First-principles data

baddeleyite (zirconium dioxide), point defect C_i, charge +4, atom: Zr with 7 O at 2.00 to 2.54 Å and 1 C at 2.76 Å, 2.8 Å from the defect by PBEsol ΔSCF on r²SCAN geometries (remark: such values missed their lab check, which had only other elements) -> Zr 3d BE shift vs. pristine crystal 0.95 eV